Q: What does B3LYP-D4/C-PCM give for the transition state in the aqueous oxidation of the Ge-Si bond of GeH(SiH3)2-SiH3 (a cluster model of SiGe) by peracetic acid (3 further explicit waters, etchant at 1 mol/L, one-step oxidation; at this point: Ge-O forms, Si-O forms, Ge-Si breaks, O-O breaks and 4 H transfers)?
A: The germanium–silicon separation along the bond to the leaving group is 2.497 Å, the magnitude of the imaginary frequency ν‡ is 454 1/cm, the length of the partially formed Ge-O bond is 2.672 Å and the angle between the forming bond and the leaving-group bond is 41 deg.